First-principles data

Task: estimate the r2SCAN result for La2Co7 (R-3m).
Answer: volume 15 Å³ per atom

Q: What does r2SCAN give for Se4SiZn2 (I-4)?
A: The calculated band gap is 2.3 eV.

Q: What does RPBE give for the (0001) surface plane of scandium manganese germanide ScMn6Ge6 (P6/mmm)?
A: The surface energy is 1.4 J/m².

Task: estimate the r2SCAN+rVV10 result for the (01-18) surface plane of Pd-Zn compound Pd4Zn (R-3m).
Answer: work function 5.0 eV

Q: What does r2SCAN+rVV10 give for the barium indium gallium oxide Ba2InGaO5 (Imma)?
A: The density is 6.38 g/cm³, the energy above competing phases is -30 meV/atom and the cohesive energy is 5.22 eV/atom.

Q: What does r2SCAN give for the thallium mercury selenide TlHgSe (C2/m)?
A: The net moment is 0.0 μB per atom.

Task: estimate the r2SCANh result for the strontium tungsten oxide Sr3W2O9 (C2/c).
Answer: energy of formation -2.9 eV per atom

Task: estimate the RPBE result for the (001) surface plane of Ti-Re-In compound Ti2ReIn (P4/mmm).
Answer: adsorption energy of H by RPBE -0.35 eV

Q: What does r2SCAN give for Ag2GeO3 (silver metagermanate) (P212121)?
A: The volume is 14 Å³ per atom.

Q: What does RPBE give for the (110) Heusler Co2FeGe surface (slab: large)?
A: The adsorption energy of H by RPBE is -0.557 eV.

Q: What does r2SCAN give for inverse trirutile Mn2O6Te (P42/mnm)?
A: The bulk modulus is 178 GPa.

Task: estimate the r2SCAN+rVV10 result for the strontium calcium germanide SrCaGe (Pnma).
Answer: net moment 0.0 μB per atom